Calculated properties

a-SiO2 with a surface OH coverage of 4.1 per nm², reaction O-[C5H10F3Si]* + Ru(EtCp)2 → O-Ru(EtCp)* + [C5H10F3Si]EtCp (Ru(EtCp)2 = bis(ethylcyclopentadienyl)ruthenium) at a full inhibitor layer of (dimethylamino)dimethyl(3,3,3-trifluoropropyl)silane (bound by SiMe2(C2H4CF3)(NMe2) + H* → SiC5H10F3* + C2H7N; 2.1 per nm²), 1.45 nm² cell, gas at 10 Pa; transition-state theory on ωB97M-V//r²SCAN+rVV10 (remark: not checked against measurements; a higher saddle may lie on the way; one patch of a glass that a learned potential made; the slab has a lower form; with estimated vibrations); log10 of the rate constant from the adsorbed state in s⁻¹ at 250 °C -24.3
a-HfO2 with a surface OH coverage of 6.7 per nm², reaction C8H11O3Si* + H* → C8H12O3Si at a full inhibitor layer of trimethoxy(phenyl)silane (bound by SiPh(OMe)3 + H* → SiC8H11O2* + CH4O; 2.5 per nm²), 1.19 nm² cell; optB88-vdW//r²SCAN+rVV10 (remark: r2SCAN+rVV10 missed its lab check on layers' densities and losses; an unconfirmed saddle; one patch of a glass that a learned potential made); activation energy 1.14 eV
clean TiN (100) facet, reaction Mo(CO)6 → Mo(CO)5* + CO* at a full inhibitor layer of butylphosphonic acid (bound by BuPO3H2 → PC4H10O3* + ½ H2; 5.6 per nm²), 1.78 nm² cell, gas at 10 Pa; transition-state theory on optB88-vdW//r²SCAN+rVV10 (remark: not checked against measurements; a surface atom is drawn up, over an unknown barrier; from a constrained structure, not a true saddle; its electronic state is in doubt; with estimated vibrations); log10 of the rate constant from the adsorbed state in s⁻¹ at 250 °C -74.1
clean Cu(111) surface, reaction Ru(PhEt)(Et-chd) → Ru(Et-chd)* + PhEt* (Ru(PhEt)(Et-chd) = (1-ethyl-1,4-cyclohexadiene)(ethylbenzene)ruthenium) at a full inhibitor layer of butanethiol (bound by BuSH → C4H9S* + ½ H2; 6.1 per nm²), 1.48 nm² cell; r²SCAN+rVV10 (remark: not checked against measurements; a surface atom is drawn up, over an unknown barrier; its electronic state is in doubt; the top may be a constrained point on the way into the layer); ΔETS (vs. separated reactants) 3.46 eV; inhibitor-induced shift in transition-state energy (inhibited minus uninhibited surface, each at its best site) 3.91 eV
clean W(110) surface, tricarbonyl(cycloheptatriene)molybdenum adsorbed on a full inhibitor layer of ethanol (bound by EtOH → C2H5O* + ½ H2; 6.7 per nm²), less one molecule per cell,, 1.48 nm² cell; optB88-vdW//r²SCAN+rVV10 (remark: not checked against measurements; it binds more strongly between the inhibitors; the reference layer relaxed to a lower form); non-dissociative adsorption energy (negative if bound) -0.52 eV
bare Ru(0001), reaction [C9H22NO3Si]* + Ru(tmm)(CO)3 → [C9H22NO3Si]Ru(tmm)(CO)2* + CO (Ru(tmm)(CO)3 = tricarbonyl(trimethylenemethane)ruthenium) at a full inhibitor layer of (3-aminopropyl)triethoxysilane (bound by APTES → SiC9H22NO3* + ½ H2; 1.3 per nm²), 1.57 nm² cell; r²SCAN+rVV10 (remark: not checked against measurements; from a constrained structure, not a true saddle); ΔETS (vs. separated reactants) 1.84 eV; ETS − EIS, with the adsorbed state as initial state (IS) 2.45 eV